Calculated properties

We ran WC on Ir3CuAl4 [P4/mmm] (on the lattice of Co3CuAl4) and found that its near-Fermi-level density of states (DOS, window half-width ≈ 0.2 eV) is 0.192 states/eV per atom. We ran rMGGAC on InGa3P3Bi [R3m] and found that its near-Fermi-level density of states (DOS, window half-width ≈ 0.2 eV) is 0.021 states/eV per atom. We ran DFT-r2SCAN on WRuAl [P3_112, No. 151] and found that its near-Fermi-level density of states (DOS, window half-width ≈ 0.2 eV) is 0.583 states/eV per atom. When HfIrCu [Cmcm, No. 63] (+1.6% biaxial strain in the (010) plane, other dimensions held) is calculated with HSE12+SOC, the near-Fermi-level density of states (DOS, window half-width ≈ 0.2 eV) is 0.373 states/eV per atom, the energy relative to the unstrained structure is 10.62 meV/atom and the average in-plane normal stress (+ tensile, − compressive) is 6.365 GPa. When CaLi2In [Fm-3m, No. 225] is calculated with DFT-r2SCAN, the near-Fermi-level density of states (DOS, window half-width ≈ 0.2 eV) is 0.610 states/eV per atom, the ⟨vF⟩ is 4.434 10⁵ m/s, the unscreened plasma energy averaged over polarisation directions is 4.216 eV and the ρ0λ averaged over transport directions is 14.30 10⁻¹⁶ Ω m². We ran DFT-HSE06 on LaRh2B2O [I4/mmm] (+3% shear strain between [110] and [001]) and found that its near-Fermi-level density of states (DOS, window half-width ≈ 0.2 eV) is 0.278 states/eV per atom, its energy relative to the unstrained structure is 3.261 meV/atom and its shear component of the stress tensor is 2.852 GPa. When LaMgNi2Ga2 [P-3m1] (at 9 GPa) is calculated with DFT-PBEsol, the near-Fermi-level density of states (DOS, window half-width ≈ 0.2 eV) is 0.574 states/eV per atom. We ran DFT-r2SCAN on PtAg3 [Pm-3m] (at 2 GPa) (remark: doubtful) and found that its near-Fermi-level density of states (DOS, window half-width ≈ 0.2 eV) is 0.254 states/eV per atom.